Calculated properties

Compound, System, Method, Remark, Maxwell-averaged electron ionisation rate coefficient ⟨σv⟩ at Te = 2 eV [m³/s], Maxwell-averaged electron ionisation rate coefficient ⟨σv⟩ at Te = 3 eV [m³/s], Maxwell-averaged electron ionisation rate coefficient ⟨σv⟩ at Te = 5 eV [m³/s], Maxwell-averaged electron ionisation rate coefficient ⟨σv⟩ at Te = 10 eV [m³/s]
gaseous Sn(OtBu)3, name: tris(tert-butoxo)tin, binary-encounter-Bethe (BEB) theory on G0W0 levels//ωB97X-D3(BJ), not checked against measurements, 9.4e-16, 8.1e-15, 5.5e-14, 3e-13
gaseous Hf(NH3), name: amminehafnium, binary-encounter-Bethe (BEB) theory on Hartree-Fock orbitals with an ωB97M-V threshold, not checked against measurements, 8.5e-15, 2.7e-14, 7.6e-14, 1.9e-13